We ran r2SCAN molecular dynamics on the recoil ejection of H2O from the surface of amorphous HfO2 with 6.7 OH per nm², then modified (added HF: 6.7 per nm²) (outward-normal kick to the whole H2O, not covalently bound to the surface, H topmost, 1.19 nm² surface cell at 0 K) (remark: not checked against measurements; may be off, as the trajectory didn't conserve energy well; a learned potential made the glass) and found that its outward kinetic energy left to the H2O once it has escaped (estimated after a recoil of 1.017 eV) is 0.03 eV.